- GeBi₂Te₄, isolated sheet: r2SCAN mean distance to the nearest neighbour 3.022 Å, height between the outermost atoms 11.33 Å, lattice constant a 4.322 Å, mean distance from the Te site to its first shell of neighbours 3.139 Å
- Ni₃Au in Imm2, #44, +1.5% (010) biaxial strain, out-of-plane dimension fixed: PBEsol mean distance to the nearest neighbour 2.506 Å, shortest distance from Au to its first shell of neighbours 2.574 Å, longest distance from Au to its first shell of neighbours 2.707 Å